| Compound | Symmetry | System | Method | Remark | Result | expt. |
|---|---|---|---|---|---|---|
| 4H-SiC | P6_3mc, no. 186 | (0001) plane strained biaxially by -1% | DFT (PBE) | - | lowest Γ-point phonon frequency excluding acoustic modes (imaginary reported as negative) 190.7 cm^-1; direction-averaged optical dielectric constant 7.087 | unstrained SiC (4H, P63mc): electronic permittivity = 6.56 (in the basal plane) |
| delta-ZrH2 | Fm-3m | - | MACE-MPA-0 (machine-learned potential) | doubtful: the cell is unstable against strain in DFT | bulk modulus K 157 GPa | ZrH2 (I4/mmm): bulk modulus = 125 GPa |
| CuAu-type In0.5Ga0.5As | - | (001) plane strained biaxially by -0.8% | DFT (PBEsol) | - | strain energy per atom 0.953 meV per atom; half-trace of the in-plane stress tensor (compression negative) -0.731 GPa | - |
| zinc-blende AlAs | F-43m | +2.4% uniaxial strain along [001], other dimensions held | DFT (PBE) | - | hole effective mass (harmonic mean over directions) 0.220 mₑ; strain energy per atom 4.254 meV per atom; uniaxial stress (+ tensile, − compressive) 2.443 GPa | - |
| SnZrS4 | - | 2D slab, using the ZrSnSe4 cell parameters | DFT (PBEsol) | - | ⟨d_NN⟩ 2.563 Å; vertical distance between the top and bottom atoms 2.807 Å; mean distance between the sulfur site and the 3 closest atoms 2.593 Å | - |
| hexagonal-diamond Ge | P6_3/mmc, no. 194 | under uniaxial strain of +0.5% in the [11-20] direction | GFN1-xTB (tight binding) | - | lowest Γ-point phonon frequency excluding acoustic modes (imaginary reported as negative) 48.91 cm^-1 | - |
| orthorhombic MoW3S6Se2 | Imm2, no. 44 | (010) plane strained biaxially by -1% | PBE+D3(BJ) | - | longest S bond length in the first coordination shell 2.405 Å; out-of-plane strain ε_⊥ for the (010) orientation 0.351 % | - |
| orthorhombic ThS2 | Pnma, no. 62 | using the ThSe2 cell parameters | r2SCAN meta-GGA | - | ⟨d_NN⟩ 2.873 Å; average S-site bond length (first coordination sphere) 3.418 Å | - |